Formula  Case  Theory  Remark  Result
clean Si(001)-(2×1) surface  band of the bend of GeH bonded to Ge and two Si (2 modes per cell) at the reacting site after the step SiH2Cl2(g) → SiHCl2* + H* (at the two atoms of one dimer (bare Ge and bare Ge)), supercell cross-section 2.4 nm²  r²SCAN+rVV10  not checked against measurements; the product may have lower forms  infrared intensity per cell for polarization perpendicular to the surface 0.2 km/mol
hydroxylated α-Al₂O₃(0001) with a bridging OH density of 15.3 nm⁻²  band of the Ru-C stretch of C bonded to O and Ru (one mode per cell) at the reacting site after the step Ru(dmbd)(CO)3 → Ru(dmbd)(CO)2* + CO (dmbd = 2,3-dimethylbutadiene), supercell cross-section 1.4 nm²  r²SCAN+rVV10  not checked against measurements; the product may have lower forms; less sure, as it couples to atoms that were held  infrared intensity per cell for polarization perpendicular to the surface 1.2 km/mol
monoclinic HfO₂(001) after amination, bearing bridging NH₂ at 3.8 nm⁻² and bridging OH at 3.8 nm⁻²  band of the twist of NH2 bonded to two Hf (mixed with the wag of NH2 bonded to two Hf; one mode per cell) at the reacting site before the step N-H* + SiMe3(NMe2) → N-SiMe3* + HNMe2, supercell cross-section 1.1 nm²  rev-vdW-DF2  not checked against measurements; less sure, as it couples to atoms that were held  infrared intensity per cell for polarization perpendicular to the surface 0.2 km/mol
SiO₂(101) (α-cristobalite, 4.9 single silanols/nm²)  band of the C-C stretch of CH bonded to two C and Hf (the lower in wavenumber of 2 such; 2 modes per cell) at the reacting site before the step O-Hf(C5H5)2Cl* + H2O → O-Hf(C5H5)2(OH)* + HCl (earlier: HfCp2Cl2 binds at O-H and loses Cl as HCl), supercell cross-section 1.6 nm²  DFT (PBEsol)  not checked against measurements; rough, from few k-points  IR intensity per cell summed over both in-plane directions 1.8 km/mol
AlN(101̄0) with 1 ML NH₂ atop surface Al and 1 ML H atop surface N (one per site)  band of the Hf-N stretch of NH bonded to Al and Hf (mixed with the Hf-N stretch of NH2 bonded to Hf; one mode per cell) at the reacting site before the step N-H* + N-Hf(NH2)3* → (N)2Hf(NH2)2* + NH3 (earlier: HfCl4 binds at N-H and loses Cl as HCl, then NH3 replaces the grafted group's Cl with NH2, releasing HCl (three times)), supercell cross-section 0.9 nm²  DFT (PBEsol)  not checked against measurements; another conformer than in r2SCAN+rVV10; less sure, as it couples to atoms that were held  infrared intensity per cell for polarization perpendicular to the surface 1.5 km/mol
pristine Cu(111) slab  band of the Mo-O stretch of O bonded to Mo (one mode per cell) at the reacting site after the step MoO2Cl2 → MoOCl2* + O*, supercell cross-section 0.9 nm²  DFT (PBEsol)  not checked against measurements; the product may have lower forms  infrared intensity per cell for polarization perpendicular to the surface 24 km/mol
pristine Mo(110) slab  band of the up-and-down vibration of H bonded to three Mo (mixed with the in-plane vibration of H bonded to three Mo; one mode per cell) at the reacting site before the step Me* + H* → CH4 (earlier: CH4 dissociates at a bond to H), supercell cross-section 1.1 nm²  rev-vdW-DF2  not checked against measurements  infrared intensity per cell for polarization perpendicular to the surface 0.3 km/mol
bare (0001) facet of β-phase Si₃N₄  band of the umbrella of CH3 bonded to N (mixed with the antisymmetric deformation of CH3 bonded to N; one mode per cell) at the reacting site after the step SiMe3(NMe2) → SiMe3* + NMe2*, supercell cross-section 1.5 nm²  r²SCAN+rVV10  not checked against measurements; the product may have lower forms  infrared intensity per cell for polarization perpendicular to the surface 3.5 km/mol
pristine Ir(111) slab  band of the antisymmetric C-H stretch of CH3 bonded to C (4 modes per cell) at the reacting site before the step ZnEt* → Zn* + Et* (earlier: ZnEt2 dissociates at its bond to Et), supercell cross-section 1.0 nm²  rev-vdW-DF2  not checked against measurements  infrared intensity per cell for polarization perpendicular to the surface 21 km/mol
Ru(0001), with a quarter layer of O in hcp hollows (2×2)  band of the W-O stretch of O bonded to Ru and W (one mode per cell) at the reacting site after the step WF6 → WF5* + F*, supercell cross-section 1.0 nm²  r²SCAN+rVV10  not checked against measurements; the product may have lower forms  infrared intensity per cell for polarization perpendicular to the surface 28 km/mol
amorphous InGaZnO₄ with a surface OH density of 6.9 nm⁻²  band of the Hf-O stretch of O bonded to Ga and Hf (mixed with the Ga-O stretch of O bonded to Ga and Hf; one mode per cell) at the reacting site after the step O-H* + HfCl4 → O-HfCl3* + HCl, supercell cross-section 1.2 nm²  DFT (PBEsol)  not checked against measurements; one small patch, and a learned potential made the glass; the product may have lower forms; rough, from few k-points  IR intensity per cell summed over both in-plane directions 200 km/mol
GaAs(110) with 1 ML OH atop surface Ga and 1 ML H atop surface As (one per site)  band of the Ga-O stretch of OH bonded to Ga (4 modes per cell) at the reacting site after the step O-H* + MoO2Cl2 → O-MoO2Cl* + HCl, supercell cross-section 1.4 nm²  DFT (PBEsol)  not checked against measurements; the product may have lower forms; rough, from few k-points  IR intensity per cell summed over both in-plane directions 230 km/mol
pristine Rh(111) slab  band of the antisymmetric deformation of CH3 bonded to C (the higher in wavenumber of 2 such; one mode per cell) at the reacting site before the step Et* + H* → C2H6 (earlier: C2H6 dissociates at a bond to H), supercell cross-section 1.0 nm²  rev-vdW-DF2  not checked against measurements  infrared intensity per cell for polarization perpendicular to the surface 0.6 km/mol
clean Ge(001)-(2×1) surface  band of the scissor of SiH2 bonded to C and Ge (one mode per cell) at the reacting site after the step SiH3CH3(g) → SiH2CH3* + H* (at the two atoms of one dimer (bare Ge and bare Ge)), supercell cross-section 2.6 nm²  rev-vdW-DF2  not checked against measurements; the product may have lower forms  infrared intensity per cell for polarization perpendicular to the surface 3.6 km/mol
H₂S/zb-ZnS(110) (one molecule per top-layer Zn, 1/3 dissociated into SH and H)  band of the rock of SH2 bonded to Zn (mixed with the wag of SH2 bonded to Zn; the lower in wavenumber of 2 such; 2 modes per cell) at the reacting site before the step S-H* + HfCl4 → S-HfCl3* + HCl, supercell cross-section 1.2 nm²  rev-vdW-DF2  not checked against measurements  infrared intensity per cell for polarization perpendicular to the surface 2.6 km/mol
(001) facet of monoclinic ZrO₂ hydroxylated to 7.5 bridging OH sites per nm²  band of the bend of OH bonded to two Zr (the 3rd highest in wavenumber of 4 such; one mode per cell) at the reacting site after the step O-H* + HfCl4 → O-HfCl3* + HCl, supercell cross-section 1.1 nm²  r²SCAN+rVV10  not checked against measurements; the product may have lower forms  infrared intensity per cell for polarization perpendicular to the surface 44 km/mol